| Formula | Space group | System | Functional | Result |
|---|---|---|---|---|
| La₂CuP₂O | C2/m | for T = 600 K | r2SCAN meta-GGA | κL 2.3 W/mK; isotope-pure lattice thermal conductivity (LTC) 2.3 W/mK; κ_lat (grain size 100 nm) 1.8 W/mK; lattice contribution to the thermal diffusivity 1.2 mm²/s; volumetric heat capacity at constant volume 2.00 MJ/(m³ K); heat-capacity-weighted anharmonic phonon linewidth as a percentage of frequency 3.8 |
| RaAc2PtO5 | P4/mbm | at 300 K | r2SCAN meta-GGA | κL along a 2.6 W/mK; lattice contribution to the b-axis thermal conductivity 2.6 W/mK; κL along c 2.7 W/mK |
| SrEr2S4 | Pnma | at 600 K | r2SCAN meta-GGA | κL 1.3 W/mK; isotope-pure lattice thermal conductivity (LTC) 1.4 W/mK; κ_lat (grain size 100 nm) 1.1 W/mK; lattice contribution to the thermal diffusivity 0.80 mm²/s; volumetric heat capacity at constant volume 1.69 MJ/(m³ K); heat-capacity-weighted anharmonic phonon linewidth as a percentage of frequency 4.5 |
| Sr₂Ca₃As₄ | P2₁/c | for T = 300 K | r²SCAN+rVV10 | κL 1.6 W/mK; isotope-pure lattice thermal conductivity (LTC) 1.6 W/mK; κ_lat (grain size 100 nm) 1.3 W/mK; lattice contribution to the thermal diffusivity 1.1 mm²/s; volumetric heat capacity at constant volume 1.50 MJ/(m³ K); heat-capacity-weighted anharmonic phonon linewidth as a percentage of frequency 1.8 |